Computed values

Crystal	Space group	System	Theory	Remark	Result	measured
trigonal tin platinum sulfide SnPtS₄	P3m1	-	DFT (LDA)	-	volume per atom 19.8 Å³ per atom	-
rhombohedral ordered Na₀.₅Li₀.₅BiO₃	R3	-	DFT-PBEsol	-	volume per atom 12.6 Å³ per atom	-
tetragonal TiTaRu₂ intermetallic	P4/mmm	-	DFT-PBEsol	-	lowest optical-branch frequency at the BZ center (negative for an imaginary mode) 130.7 cm^-1	-
trigonal ordered Hf₀.₂₅Zr₀.₂₅Ti₀.₅W₂	P3m1	+1.2% biaxial strain in the (0001) plane	DFT (r2SCAN)	-	volume per atom 18.0 Å³ per atom	-
tetragonal O₈SiWY₂	I4̄	+1.5% uniaxial strain along [001], other dimensions held	DFT-PBEsol	doubtful	directionally averaged hole effective mass (harmonic mean) 3.528 mₑ	-
orthorhombic gold indium antimonide Au₄In₇Sb	Amm2	-	PET-OMAD-S (machine-learned potential)	without LO-TO splitting	top zone-centre optical mode 147 cm^-1	-
CuAu-ordered Al₀.₅Ga₀.₅As	-	-	GFN1-xTB (tight binding)	-	volume per atom 22.8 Å³ per atom	-
Sn6C5Ge	P3m1	-	rev-vdW-DF2	-	mass density 6.486 g/cm3; avg. NN distance rNN 2.243 Å; unit-cell edge length a 3.641 Å; lattice parameter c 18.84 Å; average Sn-site bond length (first coordination sphere) 2.217 Å	-
cubic perovskite O₃RuSr	-	-	AM05	-	net spin moment 0.24 Bohr magnetons per atom	O3RuSr (orthorhombic perovskite, Pnma): saturation moment per atom = 0.28 μB
CuPt-ordered InGaAs2	R3m	-	PET-OMat-S (machine-learned potential)	without LO-TO splitting	top zone-centre optical mode 232 cm^-1	-
AgAsO2	C2	+1.5% uniaxial strain along [001]	DFT-PBEsol	-	strain energy per atom 0.456 meV/atom; applied uniaxial stress (σ > 0 for tension) 0.734 GPa	-
SSeZr	-	isolated sheet, +1% biaxial strain in its plane	DFT-PBE	doubtful	electron affinity (EA) 5.18 eV	-
gamma-CuTi-type AgTi	-	+1.5% biaxial strain in the (001) plane, other dimensions held	PW91	-	near-Fermi-level density of states (DOS, window half-width ≈ 0.2 eV) 0.463 states/eV per atom; strain energy per atom 5.831 meV/atom; average of the two in-plane principal stresses (tension taken as positive) 3.427 GPa	-
Sc3Y2AlN6	C2/m	-	PET-MAD-S 1.6 (machine-learned potential)	-	formation energy from the elements -1.90 eV/atom	-
4H-SeZn	-	-	DFT-PBEsol	doubtful: it includes the strain energy of another functional's geometry	formation energy from the elements -0.63 eV/atom	SeZn (α, F-43m): formation enthalpy = -170.5 kJ/mol (298.15 K, third-law evaluation, transpiration vapour pressure)
monoclinic lanthanum cobalt germanide La₁₁Co₄Ge₆	C2/m	-	DFT-PBE	-	largest local spin magnetic moment μ_spin 0.970 μB	-